* MeSH adsorbed on bare C54-TiSi2(001), adsorbed without dissociation, 0.64/nm²: RPBE (remark: not checked against measurements; the thin slab distorts; the surface is metastable, as it has a lower form) adsorption energy (negative if bound) -0.54 eV
* HCl on α-cristobalite SiO₂(101) with 4.9 OCH₃/nm², adsorbed without dissociation, 0.61/nm²: ωB97M-V//r²SCAN+rVV10 (remark: not checked against measurements) adsorption energy (negative if bound) -0.32 eV
* iodine adatom on the (110) face of RhAl with both aluminum and rhodium in the terminating layer: optB88-vdW//rev-vdW-DF2 (remark: the same calculation in rev-vdW-DF2 missed its lab check) adsorption energy (negative if bound) -3.07 eV, formation energy (against HI(g) and H2(g)) -1.99 eV
* Mo((CH3)3CN)2(N(CH3)2)2 adsorbed on Mo(110) precovered with 11.4 Si per nm², lateral cell area: 1.75 nm²: optB88-vdW//rev-vdW-DF2 (remark: the same calculation in rev-vdW-DF2 missed its lab check on clean surfaces; the surface itself rearranges) adsorption energy (negative if bound) -2.64 eV, change in adsorption energy from the clean surface (positive if weaker) 2.05 eV
* CF₃ adsorbed on the amorphous HfO₂ surface carrying 6.7 OH per square nanometre, adsorbed without dissociation, 0.84/nm²: ωB97M-V//r²SCAN+rVV10 (remark: not checked against measurements; one small patch, and a learned potential made the glass) adsorption energy (negative if bound) -0.43 eV
* acetic acid adsorbed on AlN(0001), with NH2 on three in four of the top Al atoms and NH3 on the rest, adsorbed without dissociation, 1.00/nm²: rev-vdW-DF2//r²SCAN+rVV10 (remark: not checked against measurements; the slab has an unscreened polarization field; at best metastable, as a reacted form is lower in r2SCAN+rVV10) adsorption energy (negative if bound) -0.55 eV
* HCN* on Co/Si-terminated CoSi(100): r²SCAN+rVV10//rev-vdW-DF2 (remark: the same calculation in rev-vdW-DF2 missed its lab check; the slab's lower magnetic state isn't used) adsorption energy (negative if bound) -1.48 eV, formation energy (against CH4(g), NH3(g) and H2(g)) 2.10 eV
* CO adsorbate on the clean (0001) surface of cobalt, adsorbed without dissociation, 1.19/nm²: rev-vdW-DF2 (remark: the same calculation in r2SCAN+rVV10 missed its lab check) adsorption energy (negative if bound) -1.78 eV
* adsorbed SiHCl₃ on 4H-SiC(0001):OH with every surface Si site bearing one OH, adsorbed without dissociation, 1.02/nm²: ωB97M-V//r²SCAN+rVV10 (remark: not checked against measurements; an idealized termination) adsorption energy (negative if bound) -0.40 eV
* atomic nitrogen adsorbed on the clean (110) facet of W, 0.88/nm² coverage: r²SCAN+rVV10 (remark: this method missed its lab check) adsorption energy (negative if bound) -6.96 eV, adsorption energy (against half a free N2 molecule) -2.17 eV
* GaI₃ on the hydroxylated (0001) face of alpha-phase Al₂O₃ bearing 15.3 bridging OH nm⁻², adsorbed without dissociation, 0.73/nm²: RPBE-D3//r²SCAN+rVV10 (remark: not checked against measurements; counts from the monomer, though the vapour can be largely dimers) adsorption energy (negative if bound) -1.63 eV
* MeOH adsorbed on β-Si3N4(0001) with 6.0 NH2 and 6.0 NH per nm², adsorbed without dissociation, 0.67/nm²: RPA@PBEsol//r²SCAN+rVV10 (remark: not checked against measurements) adsorption energy (negative if bound) -0.40 eV
* HCHO adsorption complex on fully NH-terminated TiN(111), the NH sitting in the following N layer positions, adsorbed without dissociation, 1.08/nm²: r²SCAN+rVV10 (remark: not checked against measurements; an idealized termination) adsorption energy (negative if bound) -0.26 eV
* C2H4 adsorbed on Si-terminated ZrSi2(021) (axes c < a < b): r²SCAN+rVV10//rev-vdW-DF2 (remark: the same calculation in rev-vdW-DF2 missed its lab check) adsorption energy (negative if bound) -1.45 eV, formation energy (against CH4(g) and H2(g)) 1.16 eV
* atomic O adsorbed on bare bixbyite Y2O3(111), 0.52/nm² coverage: HSE06-D3//r²SCAN+rVV10 (remark: not checked against measurements) adsorption energy (negative if bound) -2.80 eV, adsorption energy (against half a free O2 molecule) -0.09 eV
* SiH4 adsorbed on bare rutile GeO2(110), coverage 0.93 per nm², intact: rev-vdW-DF2//r²SCAN+rVV10 (remark: not checked against measurements; depends on the slab's thickness; at best metastable, as a reacted form is lower in r2SCAN+rVV10) adsorption energy (negative if bound) -0.43 eV
* H₂S adsorbate on a fluorinated anatase TiO₂(101) slab with 5.2 nm⁻² terminal F and 5.2 nm⁻² bridging F, adsorbed without dissociation, 0.86/nm²: HSE06-D3//r²SCAN+rVV10 (remark: not checked against measurements; the gap nearly closes, so it's sensitive to the cell and method) adsorption energy (negative if bound) -0.28 eV
* CH₃CHCH₂* on Si-terminated t-MoSi₂(112): rev-vdW-DF2 (remark: this method missed its lab check) adsorption energy (negative if bound) -1.26 eV, formation energy (against CH4(g) and H2(g)) 1.57 eV
* CH₃CH₂CHCH₂ on Rh(211): optB88-vdW//rev-vdW-DF2 (remark: the same calculation in rev-vdW-DF2 missed its lab check) adsorption energy (negative if bound) -1.73 eV, formation energy (against CH4(g) and H2(g)) 1.70 eV
* GeH₄ on the bare NiAl(110) surface, adsorbed without dissociation, 1.08/nm²: rev-vdW-DF2 (remark: the same calculation in r2SCAN+rVV10 missed its lab check; at best metastable, as a reacted form is lower in r2SCAN+rVV10) adsorption energy (negative if bound) -0.19 eV
* CH₃NH₂* on Co/Si-terminated CoSi₂(110): RPBE//rev-vdW-DF2 (remark: the same calculation in rev-vdW-DF2 missed its lab check) adsorption energy (negative if bound) -0.65 eV, formation energy (against CH4(g), NH3(g) and H2(g)) 0.51 eV
* HCl adsorbed on Cu(111): rev-vdW-DF2 (remark: this method missed its lab check) adsorption energy (negative if bound) -0.19 eV
* AlMe3 adsorbed on fluorinated β-Ga2O3(010), with 2.9 terminal F and 8.7 bridging F per nm², adsorbed without dissociation, 0.73/nm²: RPA@PBEsol//r²SCAN+rVV10 (remark: not checked against measurements; partly dissociated, with a bond stretched by over 18%; counts from the monomer, though the vapour can be largely dimers; the surface is metastable, as it has a lower form; at best metastable, as a reacted form is lower in r2SCAN+rVV10) adsorption energy (negative if bound) -1.78 eV
* Al(CH₃)₂Cl* on Al-terminated θ-CuAl₂(001): r²SCAN+rVV10//rev-vdW-DF2 (remark: the same calculation in rev-vdW-DF2 missed its lab check) adsorption energy (negative if bound) -1.44 eV, formation energy (against Al(s), CH4(g), HCl(g) and H2(g)) -1.22 eV